DFT-PBE predicts that a two-dimensional (2D) nanosheet of hafnium disulphide (HfS2) has an average distance from each atom to its closest neighbor of 2.555 Å, a vertical distance between the top and bottom atoms of 2.889 Å, a unit-cell edge length a of 3.651 Å and a ⟨d⟩ from the Hf site to its 6 NNs of 2.555 Å.
SevenNet-l3i5 (machine-learned potential) gives Zn2HfZrO6 in Fm-3m (remark: without LO-TO splitting) a highest optical phonon frequency at Γ of 912 1/cm.
CHGNet 0.3.0 (machine-learned potential) predicts that Al3 Pt2 in P-3m1, trigonal (on the lattice of Pt2Ga3) (remark: without LO-TO splitting) has a highest optical phonon frequency at Γ of 242 1/cm.
SevenNet-l3i5 (machine-learned potential) gives Co1 Ir1 Si4 in P4/mmm, tetragonal (remark: doubtful: it relaxed to a cell whose proportions differ from the given one's by over 8%) a lowest ω_opt(Γ) (< 0 if imaginary) of 123.2 1/cm.
DFT-r2SCAN predicts that Mg8 S3 Se5 in R3m, rhombohedral has a ρ_calc of 2.870 g/cc, an average distance from each atom to its closest neighbor of 2.502 Å, a unit-cell edge length a of 4.121 Å, a c of 80.88 Å and a ⟨d⟩ from the Mg site to its 4 NNs of 2.526 Å.
DFT-PBE predicts that Al1 Ga1 In2 O4 in P-31m, trigonal (remark: doubtful) has an electronic DOS in a window of about ±0.4 eV centered on the Fermi energy of 0.042 states/eV per atom.
HSE06@PBE predicts that Hf1 S4 Zr1 in Pc, monoclinic has a calculated energy gap of 2.09 eV.
revPBE gives Al2 Ru1 in P-3m1, trigonal a lowest ω_opt(Γ) (< 0 if imaginary) of 165.9 1/cm.